Calculated properties

According to HSE06, a film with its surfaces parallel to the (11-20) planes of Mg2Pd3Sb (thickness: approx. 9 Å, indexing: ordered cell, substitution: Li for outermost Mg) has a N(E) within ~0.2 eV of EF of 0.266 states/eV per atom.
At the r²SCAN+SOC level, the (001) surface of TiMoSi4 (space group C2/m) (21.2 Å film) shows a N(E) within ~0.2 eV of EF of 0.469 states/eV per atom.